Computed values

When trigonal ZnB4N4 in P-3m1 is calculated with DFT (r2SCAN), the volumetric mass density is 2.88 g/cm³, the energy relative to competing phases is 33 meV/atom, the cohesive energy per atom is 6.24 eV per atom and the DOS(E_F) is 0.04 per eV per atom.
When Ag4Bi7As8 in P21/m is calculated with r²SCAN+rVV10, the E_f is 0.01 eV per atom.
When In2Nb4N3 in P-6m2 is calculated with DFT (r2SCAN), the E_f is -0.82 eV per atom.
We ran DFT (r2SCAN) on trigonal CaPbBi2Te5 in P3m1 and found that its shear modulus is 9 GPa and its modulus of elasticity is 23 GPa.
When hexagonal Li2MnC in P6/mmm is calculated with DFT (r2SCAN), the volumetric mass density is 2.71 g/cm³, the energy relative to competing phases is 207 meV/atom, the cohesive energy per atom is 3.36 eV per atom and the DOS(E_F) is 0.21 per eV per atom.
When cubic La3AsTe3 in P2_13 is calculated with DFT-PBEsol, the average volume per atom is 29.6 Å3/atom.
We ran DFT (r2SCAN) on orthorhombic CaTi3VSiN3 in Cmcm and found that its shear modulus is 85 GPa and its modulus of elasticity is 207 GPa.
When cubic NaY3GeS3 in I4_132 is calculated with DFT (r2SCAN), the shear modulus is 47 GPa and the modulus of elasticity is 114 GPa.